First-principles data

## trimethylsilylated α-cristobalite SiO2(101) (2.4 OSiMe3/nm², 2.4 OH/nm²), band of the umbrella of CH3 bonded to Si (3 modes per cell) at the reacting site before the step O-H* + HfCl4 → O-HfCl3* + HCl, 1.6 nm² supercell
rev-vdW-DF2 results
remark: such values missed their lab check in r2SCAN+rVV10; one of several forms of this termination
harmonic wavenumber (intensity-weighted mean): 1239 cm-1